Computed values

formula & system & theory & remark & ΔE$_{rxn}$ (electronic) [eV] & Gibbs free energy change at 200 °C for gaseous reactants and products each at 1 bar [eV] & Gibbs free energy change at 300 °C for gaseous reactants and products each at 1 bar [eV] & Gibbs free energy change at 400 °C for gaseous reactants and products each at 1 bar [eV] \\
\hline
reaction 3 Zn(C2H5)2(g) + MoOCl3(g) → Mo(s) + 3 Zn(C2H5)Cl(g) + 5/2 C2H4(g) + CO(g) + 5/2 H2(g) & - & rev-vdW-DF2 & this method missed its lab check, putting depositions too far uphill & 1.59 & -2.07 & -2.71 & -3.34 \\
reaction Ni(CH2CHCH2)Cp(g) + 21 O3(g) → Ni(s) + 8 CO2(g) + 21 O2(g) + 5 H2O(g) & - & optB88-vdW//rev-vdW-DF2 & this method missed its lab check, putting depositions too far uphill & -73.55 & -81.30 & -83.01 & -84.67 \\
reaction 5 TiF4(g) + 112/9 SiCl4(g) + 16 H2(g) → Ti5Si3(s) + 80/9 SiCl2F2(g) + 5/9 SiF4(g) + 32 HCl(g) & - & r2SCAN+rVV10//rev-vdW-DF2 & this method missed its lab check, putting depositions too far uphill & 21.54 & 15.29 & 13.95 & 12.61 \\
reaction 1/2 [Cu(iPr-amd)]2(g) + 7/6 AlI3(g) → Cu(s) + 7/6 AlI(g) + CH3CH(CH3)NCHCH3(g) + 2/3 CH2CCH2(g) + HCN(g) + 7/3 HI(g) & iPr-amd: N,N'-diisopropylacetamidinate & rev-vdW-DF2 & this method missed its lab check, putting depositions too far uphill & 7.23 & 3.24 & 2.52 & 1.81 \\
reaction W((CH3)3CN)2(N(CH3)2)2(g) + 24 N2O(g) → W(s) + 12 CO2(g) + 15 H2(g) + 26 N2(g) & - & RPBE//rev-vdW-DF2 & this method missed its lab check, putting depositions too far uphill & -51.29 & -73.44 & -77.20 & -81.05 \\
reaction Co(iPr-amd)2(g) → Co(s) + 2 CH3CN(g) + 5 C2H4(g) + 2 HCN(g) + 3 H2(g) & iPr-amd: N,N'-diisopropylacetamidinate & r2SCAN+rVV10//rev-vdW-DF2 & this method missed its lab check, putting depositions too far uphill & 11.34 & 1.74 & 0.04 & -1.66 \\
reaction 3 Pt(s) + Al(CH3)3(g) → Pt3Al(s) + 3/4 C(s) + 9/4 CH4(g) & - & RPBE//rev-vdW-DF2 & this method missed its lab check, putting depositions too far uphill & -3.90 & -4.23 & -4.30 & -4.36 \\
reaction MoF6(g) + 7 Si2Cl6(g) → MoSi2(s) + 21/2 SiCl4(g) + 3/2 SiF4(g) & - & optB88-vdW//rev-vdW-DF2 & this method missed its lab check, putting depositions too far uphill & -7.35 & -9.47 & -9.85 & -10.22 \\